Computed values

We ran PET-MAD-S 1.6 (machine-learned potential) on HfSnSi2CGe3 [Cm] and found that its lowest zone-center optical phonon frequency (negative if imaginary) is 60.23 cm^-1.
When orthorhombic Br4 Ca2 F2 K1 Na1 [Amm2] is calculated with PBEsol, the lowest zone-center optical phonon frequency (negative if imaginary) is 36.96 cm^-1, the relative permittivity ε_r (electronic contribution, averaged over directions) is 2.784 and the long-wavelength refractive index n_∞ averaged over polarisation directions is 1.669.
We ran r2SCAN on Pt2Si [I4/mmm] (+2.4% biaxial strain in the (100) plane, other dimensions held) and found that its lowest zone-center optical phonon frequency (negative if imaginary) is 117.1 cm^-1.
When SnPtS2Te2 [P2/m] (-3.6% uniaxial strain along [100]) is calculated with r2SCAN+D3(BJ), the lowest zone-center optical phonon frequency (negative if imaginary) is 81.26 cm^-1.
When cubic Fe1 Ru1 Sn1 Zr1 [F-43m] is calculated with SevenNet-0 (machine-learned potential), the lowest zone-center optical phonon frequency (negative if imaginary) is 76.84 cm^-1.
When tetragonal Hg1 Na2 S4 Si1 [I-42m] (under uniaxial strain of -4.5% in the [110] direction, other dimensions fixed) is calculated with r2SCAN, the lowest zone-center optical phonon frequency (negative if imaginary) is 32.94 cm^-1.
We ran r2SCAN on B2CO [I-42d] (at 2.5 GPa) and found that its lowest zone-center optical phonon frequency (negative if imaginary) is 356.5 cm^-1, its relative permittivity ε_r (electronic contribution, averaged over directions) is 4.827, its long-wavelength refractive index n_∞ averaged over polarisation directions is 2.197 and its birefringence n_∥ − n_⊥ relative to the optic axis is 0.010.
We ran PBEsol on Y2Sc2AlN5 [R3m] and found that its lowest zone-center optical phonon frequency (negative if imaginary) is 103.5 cm^-1.
When monoclinic Ag1 Au1 Ga4 In2 La2 [C2] ((001) plane strained biaxially by +1.6%) is calculated with PET-OMat-S (machine-learned potential), the lowest zone-center optical phonon frequency (negative if imaginary) is 36.14 cm^-1.
We ran MACE-MPA-0 (machine-learned potential) on BaSrIr2Ge6 [Amm2] and found that its lowest zone-center optical phonon frequency (negative if imaginary) is 76.03 cm^-1.
When rhombohedral Cd1 Li4 N2 [R-3m] is calculated with PET-OMAD-S (machine-learned potential), the lowest zone-center optical phonon frequency (negative if imaginary) is 162.8 cm^-1, the lattice thermal conductivity at 300 K, averaged over x, y and z is 4.843 W/(m K), the lattice contribution to the thermal conductivity normal to the c axis at 300 K is 4.126 W/(m K), the c-axis lattice thermal conductivity at 300 K is 6.276 W/(m K) and the average lattice thermal conductivity of the isotopically pure crystal at 300 K is 4.932 W/(m K).
When orthorhombic Ca1 Se4 Te1 Zn4 [Imm2] (shear strain of +4.5% between the [100] and [010] directions) is calculated with r2SCAN, the lowest zone-center optical phonon frequency (negative if imaginary) is 25.23 cm^-1, the relative permittivity ε_r (electronic contribution, averaged over directions) is 6.119 and the long-wavelength refractive index n_∞ averaged over polarisation directions is 2.474.
We ran r2SCAN on trigonal C3 Si2 Sn3 [P3m1] and found that its lowest zone-center optical phonon frequency (negative if imaginary) is 51.49 cm^-1.
When trigonal Al2 Ca2 Se5 [P-3m1] ((0001) plane strained biaxially by +0.5%) is calculated with MACE-MPA-0+D3(BJ) (machine-learned potential), the lowest zone-center optical phonon frequency (negative if imaginary) is 33.22 cm^-1.
We ran BEEF-vdW on zinc-blende mercury telluride ((001) plane strained biaxially by -3%) and found that its lowest zone-center optical phonon frequency (negative if imaginary) is 93.24 cm^-1.
We ran r2SCAN on cubic Ca1 Co1 H6 Na1 [F-43m] and found that its lowest zone-center optical phonon frequency (negative if imaginary) is 191.4 cm^-1, its relative permittivity ε_r (electronic contribution, averaged over directions) is 3.691, its long-wavelength refractive index n_∞ averaged over polarisation directions is 1.921 and its birefringence n_∥ − n_⊥ relative to the optic axis is 0.000.